First-principles data

crystal	case	method	remark	indium-115 quadrupolar coupling C_Q [MHz]
amorphous InGaZnO₄ cooled from the melt at 270 K/ps	In atom (bonded to 5 O at 2.09 to 2.19 Å), no defects, quench #5	LAK on r2SCAN geometries	such values missed their lab check, which had only other elements; a learned potential made the glass; the sign means little, as η is near 1	-188